Simulation summary

| compound | system | theory | remark | result |
|---|---|---|---|---|
| P solute at the (11-22)[1-100] STGB in hcp Ru | taking the place of ruthenium atoms, 1.06 solute atoms per square nanometre | LAK + Landauer transport | the same calculation in r2SCAN missed its lab check on pure metals' clean boundaries; may not be converged | change in specific resistance relative to the clean grain boundary 0.085 fΩ m²; specific resistance 0.479 fΩ m²; average reflection probability R 44.7 %; Landauer conductance per unit cross-sectional area 0.9327 ×10¹⁵ S/m² |
| phosphorus-containing Σ = 7 (321)[-111] symmetrical tilt boundary in body-centred cubic Mo | taking the place of molybdenum atoms, 1.08 solute atoms per square nanometre | PBEsol + Landauer transport | the same calculation in r2SCAN missed its lab check on pure metals' clean boundaries; may not be converged | change in specific resistance relative to the clean grain boundary 0.062 fΩ m²; specific resistance 0.800 fΩ m²; average reflection probability R 49.7 %; Landauer conductance per unit cross-sectional area 0.6206 ×10¹⁵ S/m² |
| P solute at the fcc Rh Σ3 (112)[1-10] STGB | solute in interstitial positions, 1.41 per nm² of boundary area | r2SCAN + Landauer transport | this method missed its lab check on pure metals' clean boundaries; may not be converged | change in specific resistance relative to the clean grain boundary -0.009 fΩ m²; specific resistance 0.359 fΩ m²; average reflection probability R 45.3 %; Landauer conductance per unit cross-sectional area 1.264 ×10¹⁵ S/m² |
| C-doped Σ5 (310)[001] symmetric tilt grain boundary in fcc Ir | solute in interstitial positions, 4.28 per nm² of boundary area | PBEsol + spin-orbit coupling + Landauer transport | the same calculation in r2SCAN missed its lab check on pure metals' clean boundaries; the functionals differ widely on the added resistance; may not be converged | change in specific resistance relative to the clean grain boundary 0.022 fΩ m²; specific resistance 0.848 fΩ m²; average reflection probability R 62.3 %; Landauer conductance per unit cross-sectional area 0.7346 ×10¹⁵ S/m² |
| Mg substituting for Al at the Σ3 (112)[1-10] symmetric tilt grain boundary in CsCl-type NiAl | GB solute coverage = 4.98 atoms nm⁻² | PBEsol + Landauer transport | the same calculation in r2SCAN missed its lab check on pure metals' clean boundaries; may not be converged | change in specific resistance relative to the clean grain boundary 0.078 fΩ m²; specific resistance 0.359 fΩ m²; average reflection probability R 27.4 %; Landauer conductance per unit cross-sectional area 0.7630 ×10¹⁵ S/m² |
| N solute at the fcc Cu Σ3 (112)[1-10] STGB | solute in interstitial positions, 3.19 per nm² of boundary area | r2SCAN + Landauer transport | this method missed its lab check on pure metals' clean boundaries; may not be converged | change in specific resistance relative to the clean grain boundary 0.518 fΩ m²; specific resistance 0.623 fΩ m²; average reflection probability R 41.3 %; Landauer conductance per unit cross-sectional area 0.6622 ×10¹⁵ S/m² |
| S substituting for Co at the Σ9 (221)[1-10] symmetric tilt grain boundary in fluorite CoSi2 | 0.79 solute atoms per nm² | PBEsol + Landauer transport | the same calculation in r2SCAN missed its lab check on pure metals' clean boundaries; the solute hardly binds there; the solute's site lies off the boundary plane; may not be converged | change in specific resistance relative to the clean grain boundary 0.060 fΩ m²; specific resistance 1.96 fΩ m²; average reflection probability R 61.6 %; Landauer conductance per unit cross-sectional area 0.3147 ×10¹⁵ S/m² |
| W substituting for Al at the Σ3 (112)[1-10] symmetric tilt grain boundary in CsCl-type RuAl | GB solute coverage = 2.29 atoms nm⁻² | LAK + Landauer transport | the same calculation in r2SCAN missed its lab check on pure metals' clean boundaries; may not be converged | change in specific resistance relative to the clean grain boundary 0.137 fΩ m²; specific resistance 0.834 fΩ m²; average reflection probability R 53.2 %; Landauer conductance per unit cross-sectional area 0.6382 ×10¹⁵ S/m² |
| θ-CuAl$_{2}$ (101)[010] symmetric tilt grain boundary with W replacing Al | GB solute coverage = 1.08 atoms nm⁻² | r2SCAN + Landauer transport | this method missed its lab check on pure metals' clean boundaries; a lower structure of the clean boundary exists; may not be converged | change in specific resistance relative to the clean grain boundary 0.188 fΩ m²; specific resistance 0.857 fΩ m²; average reflection probability R 45.6 %; Landauer conductance per unit cross-sectional area 0.5319 ×10¹⁵ S/m² |
| Rh substituting for Al at the asymmetric 52.2° grain boundary (3 -4 0)/(2 -11 10) (Σ75) in CsCl-type RhAl | lowest arrangement found, 3.01 antisite atoms per nm² | LAK + Landauer transport | the same calculation in r2SCAN missed its lab check on pure metals' clean boundaries; includes any change in the boundary's own structure | change in specific resistance relative to the clean grain boundary -0.63 fΩ m² |
| S on the Si site at the (011) twin boundary in MnP-type NiSi | GB solute coverage = 3.01 atoms nm⁻² | LAK + Landauer transport | the same calculation in r2SCAN missed its lab check on pure metals' clean boundaries; may not be converged | change in specific resistance relative to the clean grain boundary 0.27 fΩ m²; specific resistance 2.16 fΩ m²; average reflection probability R 54.7 %; Landauer conductance per unit cross-sectional area 0.2535 ×10¹⁵ S/m² |